Q: What does RPBE//rev-vdW-DF2 give for the reaction Ru(CH2CHCH2)2(cod)* → Ru(CH2CHCH2)(cod)* + CH2CHCH2* on Ru(0001) precovered with 10.1 H per nm² (1.59 nm² cell, cod: 1,5-cyclooctadiene) (remark: the search may have missed a lower arrangement of the layer; any barrier to entering the layer is left out)?
A: The energy of the transition state relative to the gas-phase reactant is 1.20 eV.